Computed values

formula & space group & case & theory & result \\
\hline
tetragonal CuZn₂AlS₄ & I4̄2m & - & HSE06 & calculated E_gap 3.0 eV \\
Ni3Ti-type TiPd₃ & - & (101̄0) face & r2SCAN & surface formation energy 1.9 J/m^2 \\
orthorhombic Y₆CoBi₂ & Imm2 & - & r2SCAN & bulk modulus K 57 GPa \\
orthorhombic Ca₂Ga₂O₅ & Ima2 & - & r2SCAN+rVV10 & formation energy -2.7 eV atom⁻¹ \\